Calculated properties

According to DFT-PBE, the (001) surface plane of D1a Ni4W (5.3 Å slab) has a density of states within about 0.2 eV of the Fermi level of 1.105 states/eV per atom.

At the DFT-PBEsol level, the (010) surface plane of Al4Mg [P-1, triclinic] (14.1 Å slab) (remark: doubtful) shows a density of states within about 0.2 eV of the Fermi level of 0.374 states/eV per atom.